First-principles data

r2SCAN+U run on Zn0.5Fe0.5Cr2O4 (Fd-3m, cubic), random alloy finished: enthalpy of mixing = 2.3 meV atom⁻¹, regular solution parameter Ω = 0.063 eV per shared site, crystallographic density D_x = 5.19 g/cm³, excess volume relative to Vegard's law = 0.0 %
r2SCAN with HSE06 band edges run on silver zinc phosphate (P21/c, monoclinic), native O interstitial finished: (+/0) CTL above the VBM = 0.66 eV, (+/0) CTL below the CBM = 2.93 eV, (0/-) CTL above the VBM = 1.82 eV, (0/-) CTL below the CBM = 1.77 eV, (-/2-) CTL above the VBM = 2.87 eV, (-/2-) CTL below the CBM = 0.72 eV
r2SCAN+rVV10 run on SbSeS5 (P1, triclinic) finished: overall nucleus-to-nucleus thickness of the 2D sheet = 6.11 Å, repeat distance per layer in the bulk = 6.43 Å, distance of closest approach between atoms of different layers = 3.09 Å
HSE run on Hf0.233Ti0.767S3 (P21/m, monoclinic), random alloy finished: conduction band edge near k = (0.2, 0, −0.05) relative to the VBM = 1.49 eV, band gap to the lowest conduction band at (0.5, 0, −0.5) on the Brillouin zone boundary = 1.58 eV, band gap to the lowest conduction band at (0.5, 0, 0) on the Brillouin zone boundary = 1.67 eV
r²SCAN run on C15 HfZn2, (110) slab, outermost layer HfZn, subsurface Zn finished: work function φ = 3.98 eV
r2SCAN+rVV10 with HSE06 band edges run on 3R-molybdenum ditelluride, native Mo interstitial (remark: further charges may be stable) finished: (2+/+) CTL above the VBM = 0.36 eV, (2+/+) CTL below the CBM = 0.88 eV, (+/0) CTL above the VBM = 1.18 eV, (+/0) CTL below the CBM = 0.06 eV
HSE run on Bi2(SeO3)2(SeO4) (C2/c), (310) surface, ending in Bi over BiO3, from the bulk band edges finished: electron affinity = 2.37 eV
r2SCAN+rVV10 run on RbTi2Br9 (P2/c, monoclinic) finished: distance between the nearest titanium and bromine atoms = 2.38 Å, distance between the nearest rubidium and bromine atoms = 3.62 Å
r²SCAN run on orthorhombic lanthanum scandate, (001) slab, outermost layer 2 O, subsurface O, from the bulk band edges finished: electron affinity = 1.37 eV
r²SCAN run on ZrTi2O6 (Cm, monoclinic), (010) slab, outermost layer ZrTi2O6, subsurface ZrTi2O6 finished: out-of-plane displacement of outer titanium atoms (positive away from the slab centre) = -0.08 Å, out-of-plane displacement of outer zirconium atoms (positive away from the slab centre) = -0.35 Å
HSE run on barium gallate (P6322, hexagonal), (10-10) slab, outermost layer Ga2O3, subsurface Ga2O3, from the bulk band edges finished: electron affinity = 3.05 eV
r2SCAN with HSE06 band edges run on RbCu2VS4 (Ama2, orthorhombic), S monovacancy, site 4b, x/a = 0.25, y/b = 0.3, z/c = 0.51 (remark: further charges may be stable) finished: E_ZPL (hole capture, initial charge 0) = 1.17 eV, lattice relaxation energy for hole capture by the 0 charge state = 0.42 eV, mean phonon energy ħω for hole capture at q = 0 = 19 meV, Huang–Rhys factor S (lower bound, hole capture, q = 0) = 22.5, classical NMP hole-capture barrier (initial charge state 0) = 0.34 eV, photoluminescence peak energy for radiative recombination of a valence-band hole with the defect in charge state 0 = 0.75 eV
r2SCAN+rVV10 with HSE06 band edges run on Ag2SnTe2Se (Cmc21, orthorhombic), Te monovacancy, growth conditions most conducive to defect formation (remark: further charges may be stable) finished: formation energy ΔE_f with the Fermi level at the center of the bandgap = 0.97 eV
r²SCAN run on Tb2Cu2In (P4/mbm, tetragonal), (110) slab, outermost layer half a plane of In, subsurface Tb finished: work function φ = 3.86 eV
r2SCAN+rVV10 run on CdZnSe2 (I-42d, tetragonal), (102) slab, outermost layer Se, subsurface Cd2Zn2Se2 finished: out-of-plane displacement of outer selenium atoms (positive away from the slab centre) = 0.18 Å
r²SCAN run on LiMg2RuH7 (P63/mmc, hexagonal), (0001) slab, outermost layer LiH, subsurface 3 H, from the bulk band edges finished: electron affinity = 1.36 eV
r²SCAN run on AlAs (F-43m), B migration by the vacancy mechanism, zinc-blende, on Al's site, paired with a vacancy of Al, charge -3 (remark: The lowest form's or the saddle's largest moves, in the smaller cell and then in HSE06, add up to over 0.8 Å, so HSE06's value is less sure) finished: barrier to long-range migration in three dimensions = 2.74 eV, energy of the highest saddle point for an impurity jump = 2.74 eV
r²SCAN run on α-Sr2VO4 (I4/mmm), (001) surface, ending in O over Sr finished: out-of-plane displacement of outer oxygen atoms (positive away from the slab centre) = -0.02 Å
r²SCAN run on CaNiAl6 (P4/mmm, tetragonal), (100) slab, outermost layer CaNiAl2, subsurface 4 Al finished: work function φ = 3.63 eV
r2SCAN with HSE06 band edges run on BaZn(CO3)F2 (P63/m, hexagonal), N on the O site, growth conditions most conducive to defect formation (remark: further charges may be stable) finished: formation energy ΔE_f with the Fermi level at the center of the bandgap = 2.30 eV
r²SCAN run on Mg0.233Y0.767S (Fm-3m, cubic), random alloy finished: enthalpy of mixing = 46.2 meV atom⁻¹, regular solution parameter Ω = 0.517 eV per shared site, crystallographic density D_x = 4.29 g/cm³, excess volume relative to Vegard's law = 1.2 %
r²SCAN run on Sc5SeS5 (C2/m), (20-1) surface, ending in Sc2S3 over Sc3SeS2 finished: work function φ = 3.35 eV
r²SCAN run on SrPtAs (P63/mmc, hexagonal) finished: mean atomic volume = 23.7 Å³ per atom
r²SCAN run on EuPt2 (Fd-3m), (111) surface, ending in Eu over 3 Pt finished: work function φ = 2.00 eV